DFT results

With DFT (PBEsol), we obtain for NbVN2(1 0 0) (Imm2, #44) (slab thickness = 4.3 Å) a work function of 3.86 eV.
Calculations on RbErO2(11-20) (R-3m, #166) (slab thickness = 5.2 Å) with DFT (r2SCAN) yield an ionisation energy of 3.01 eV.
Calculations on a substitutional S impurity at the O site (S_O) in a sheet of NiO2 (on 1 of 24 sublattice sites) with AM05 (remark: doubtful) yield an ionisation energy of 7.41 eV.
Calculations on Zr4Ta2SiC4 (C2/m, #12) with DFT (PBEsol) yield a mean density of states in a window of roughly ±0.4 eV centred on E_F of 0.332 states/eV per atom, a G_VRH of 120.6 GPa, an E_VRH of 298.1 GPa, a highest Γ-point phonon frequency of the simulation cell of 626.9 cm^-1, a Zr4Ta2C5–Zr4Ta2Si5 mixing energy (C2/m endmembers as reference) of 162.2 meV atom⁻¹ and a Poisson's ratio (Hill) of 0.236.
With r2SCAN+rVV10, we obtain for a neutral Ga vacancy defect (Vac_Ga) in Zr4GaN3 (P6_3/mmc, #194) (supercell size: 48 atoms, reference: pure elements) (remark: doubtful: it includes the strain energy of another functional's geometry) an E_form of 3.21 eV.
With HISS, we obtain for Sr2SnS3(1 1 0) (C2/c, #15) (slab thickness = 10.8 Å) a calculated lowest direct band-gap energy E_dir of 2.932 eV.
Calculations on CsCuF3(1 0 1) (P4/mbm, #127) (slab thickness = 8.4 Å) with DFT (PBEsol) (remark: doubtful) yield a specific surface energy of 0.31 J m⁻².
Calculations on a (001)-oriented film of MnGaSn (thickness of about 12 Å, with substitution of the outermost Sn by In) with hybrid DFT (HSE06) yield a net magnetic moment μ of 1.26 μB/atom.
With DFT (PBEsol), we obtain for a neutral La vacancy defect (Vac_La) in Sr3LaPd4 (P4/mmm, #123) (32 atoms/cell) a mean density of states in a window of roughly ±0.4 eV centred on E_F of 0.371 states/eV per atom.
Calculations on H3SBr (R3m, #160) with r2SCAN+D3(BJ) (remark: doubtful: it relaxed to a cell whose proportions differ from the given one's by over 8%) yield a volume per atom of 14.9 Å³ per atom.
With DFT (r2SCAN), we obtain for a substitutional La impurity at the Ca site (La_Ca) in CaV2O5 (Pmmn, #59) (on 1 of 4 sublattice sites) (remark: doubtful) a total magnetic moment per cell of 0.005 Bohr magnetons and a highest spin magnetic moment among all atomic sites of 1.192 Bohr magnetons.
With PET-OMAD-S (machine-learned potential), we obtain for a neutral Al-on-As antisite defect (Al_As) in ordered In0.75Al0.25As0.25Sb0.75 (C2, #5) (supercell size: 48 atoms, reference: pure elements) an E_form of 1.95 eV.
With DFT (PBEsol), we obtain for TiPd5Cu2 (I4/mmm, #139) a volume per atom of 13.8 Å³ per atom.
Calculations on Ti5WZn2(1 0 0) (I4/mmm, #139) (slab thickness = 4.5 Å) with PET-MAD-S 1.6 (machine-learned potential) yield a specific surface energy of 2.10 J m⁻².
Calculations on RhPdZnAl (P4mm, #99) with OFR2 yield a mean density of states in a window of roughly ±0.4 eV centred on E_F of 0.318 states/eV per atom.
Calculations on MnRhNiAl (F-43m, #216) with PET-OMat-S (machine-learned potential) yield an E_form of -0.54 eV atom⁻¹.